First-principles data

formula & space group & case & functional & remark & result \\
\hline
FrRbAg2Te2 & P-3m1 & sheared by +1.12% between the [11-20] and [1-100] axes & HSE06 & without LO-TO splitting & top optical phonon 128 cm-1 \\
ZrV2TaN4 & P2/m & - & PBEsol & - & shear modulus (Hill average) 156.1 GPa; Young's modulus (Hill average) 396.6 GPa; Poisson's ratio (Hill average) 0.270; longitudinal speed of sound in a polycrystal 7.388 km/s; transverse speed of sound in a polycrystal 4.145 km/s; elastic Debye temperature 641.2 K \\